Calculated properties

At the rev-vdW-DF2//r2SCAN+rVV10 level, the etch step (*O)2SiF2 + CH3F(g) → (*O)SiF3 + *OCH3 (CH3F breaking the Si-O back bond; once the site has reacted with 1 HF) on SiO₂ (amorphous, OH surface density 4.1/nm²) (fourfold-coordinated Si, initially 1.57/1.58 Å from its F neighbors and 1.60/1.61 Å from its O neighbors, 1.61 Å bond dissociates, 1.45 nm² simulation cell) (remark: not checked against measurements; one patch of a glass that a learned potential made; one site of one small amorphous model; the surface is metastable, as it has a lower form) shows an E_ads of the reactant (negative if bound) of -0.35 eV, a relative energy of the product (separated reactants = 0) of -0.45 eV and a relative energy of the product at the best site found (separated reactants as zero) of -0.61 eV. At the RPBE//r2SCAN+rVV10 level, the etch step (*Ge)2SiCl2 + HCl(g) → (*Ge)SiCl3 + *GeH (HCl breaking the Si-Ge back bond; once the site has reacted with 1 Cl2; Ge in place of two of the site's Si neighbours) on (2×1)-reconstructed Si(100) carrying one Cl on every dimer atom (cell area 1.18 nm²) (remark: not checked against measurements; includes the strain of a crowded layer) shows a reactant adsorption energy before reaction (negative means binding) of 0.09 eV, an energy of reaction, separated reactants to product of 0.67 eV and a product energy relative to the isolated reactants, at the most favourable site found of -0.24 eV. At the HSE06-D3(BJ)//r2SCAN+rVV10 with a ωB97M-V cluster correction level, the reaction Ge2H6(g) → GeH3* + GeH3* (dissociative adsorption) at two bonded surface atoms (bare Ge and bare Ge) on otherwise H-covered Si(110) (1.25 nm² cell) (remark: not checked against measurements) shows a reactant adsorption energy (negative if bound) of -0.54 eV.